crystal & symmetry & system & method & remark & result \\
\hline
C–H bond scission in C5H6* to give C5H5* and H* on Rh(111) & - & - & optB88-vdW//rev-vdW-DF2 & not checked against measurements & ΔrE for separately adsorbed species -0.55 eV \\
Pca2_1 HfO2 (110) slab in vacuum (10 cation layers) & - & polar c axis, bare surfaces & r2SCAN+rVV10 & not checked against measurements & normalised mid-film polar displacement δ/δ_bulk along the bulk displacement direction 100 %; magnitude of the in-plane relative cation–anion displacement in the middle of the slab 0.287 angstrom; unsigned cation–anion polar displacement along the film normal at mid-thickness 0.000 angstrom \\
Y-doped ferroelectric orthorhombic HfO2 (Pca2_1) with 12.5% of the cations substituted, the dopants clustered on neighboring sites and charge-compensating vacancies on 3.12% of the O sites & - & relaxed lattice, Hf28Y4O62 simulation cell & r2SCAN & not checked against measurements & lattice parameter a 5.251 angstrom; b-axis length 5.075 angstrom; cell parameter c 5.119 angstrom \\
adsorbate-free Ru(0001) against model SiOCH (methylated a-SiO2, 2.8 Si-bound CH3 and 1.4 OH per square nanometre) & - & initial uptake of tricarbonyl(trimethylenemethane)ruthenium after the inhibitor butanal (100 Pa; a layer with a one-molecule gap in each cell wherever it stays), precursor supplied at 10 Pa & transition-state theory on optB88-vdW//r2SCAN+rVV10 (no better than guessing on published processes) & r2SCAN+rVV10 missed its lab check on sticking probabilities; first steps on ideal surfaces, not a film's selectivity; one patch of a glass that a learned potential made; the slab may have a lower form; this approach missed its lab check on selectivity; uptake on Ru(0001) is rough; uptake on SiOCH may be too low & log10 of the uptake rate ratio of Ru(0001) to SiOCH at 150 °C 4.2 \\
one oxygen atom introduced into the amorphous Ta4N structure & - & mean over cells, most stable site half filled in equilibrium with ideal triplet O2 gas & r2SCAN & not checked against measurements; a most stable site has a host atom moved to another place, and a lower one may have been missed; a learned potential made the glass & lg(p_gas/bar) at 25 °C -137.3; lg(p_gas/bar) at 100 °C -107.8; lg(p_gas/bar) at 400 °C -55.6 \\
perovskite SrTiO3 with 1 Sr replaced by La and 1 Ti by Al in a supercell of 4 formula units & - & lowest arrangement found, (110) film clamped to the lattice of SrRuO3, space group P1, pseudocubic axes a ≤ b & LDA & the same calculation in r2SCAN+rVV10 missed its lab check; functionals disagree on how polar it is; for one orientation of the dopants; the cell is polar, so this may be a frozen ferroelectric's response; r2SCAN+rVV10 missed a lab check of how strain shifts anatase's soft mode; omits the quantum motion that keeps real SrTiO3 non-polar & ω_soft (E ∥ a) 88 1/cm; soft-mode frequency (E ∥ b) 88 1/cm; frequency of the c-polarised soft phonon 153 1/cm; ratio of the soft-mode dielectric strength to the ionic permittivity along a 0.29; soft-mode fraction of the ionic dielectric constant along b 0.13; soft-mode fraction of the ionic dielectric constant along c 0.11 \\
amorphous SiO2 & - & one triplet O2 molecule, at one cell's bottleneck, in a ring of 9 Si and 9 O atoms, centred 2.25 Å from the nearest atom of the undisturbed glass, closest contact O to O 2.56 Å & transition-state theory on r2SCAN+rVV10 & not checked against measurements; a learned potential made the glass; the search can miss sites where the gas takes an electron or reacts; uncertain by an order of magnitude or more & base-10 logarithm of the gas permeability of that cell in mol/(m·s·Pa) at 25 °C in the dilute limit -25.8; base-10 logarithm of the gas permeability of that cell in mol/(m·s·Pa) at 200 °C in the dilute limit -21.9; base-10 logarithm of the gas permeability of that cell in mol/(m·s·Pa) at 400 °C in the dilute limit -19.9; base-10 logarithm of the gas permeability of that cell in mol/(m·s·Pa) at 900 °C in the dilute limit -17.7 \\
gaseous CuF(OH)⁻ & - & singlet, anion of: fluoro(hydroxo)copper & ωB97X-D3(BJ) & - & Cu–F distance 1.829 angstrom; Cu–O distance 1.837 angstrom; θ_F-Cu-O 177 deg \\
rutile TiO2 & P42/mnm & Fe on Ti's site, charge +2, spin 2, about Cs symmetry, nucleus: O with 1 Fe at 1.85 Å and 2 Ti at 1.97 to 1.99 Å, 1.85 Å from the atom with the most spin & HSE06 & - & smallest-magnitude principal value of the ¹⁷O hyperfine tensor -1.12 MHz; ¹⁷O principal hyperfine coupling constant (middle by magnitude) -3.05 MHz; largest-magnitude principal value of the ¹⁷O hyperfine tensor 9.06 MHz; core-polarisation term of the isotropic ¹⁷O HFCC -1.34 MHz \\
diamond cubic elemental silicon & Fd-3m, cubic & aluminum–indium defect pair (Al_Si–In_Si), lowest-energy configuration for each charge state & DD-r2SCAN & - & P_min (q = 0), lowest principal value of the elastic dipole tensor Pij (P > 0 for expansion) 0.8 eV; second-largest principal component of the elastic dipole tensor for charge state 0 (positive if the defect expands the lattice) 15.5 eV; largest principal value of the elastic dipole tensor in charge state 0 (positive for lattice expansion) 15.5 eV \\
FeF2(H2O)4(aq) + F⁻ = FeF3(H2O)2⁻ + 2 H2O & - & - & LC-ωPBE-D3(BJ)/SMD//B3LYP-D4 with no outer waters & the same calculation in ωB97M-V/SMD missed its lab check; the method's mean absolute error on like measurements is 8.8 log units & log K for binding at 25 °C 8.0 \\
gas-phase reaction Al(CH3)3 + B(OH)(OSiH3)2 → Al(OB(OSiH3)2)(CH3)2 + CH4 & - & second reactant: a molecular model of boron's hydroxyl; surface modeled: silica & ωB97X-D3(BJ) & - & molar activation entropy from infinitely separated reactants along the singlet reaction path at 1 bar and 298 K -174.6 J/(mol K); ZPVE term in the enthalpy barrier for the singlet channel with respect to infinitely separated reactants -4.3 kJ/mol \\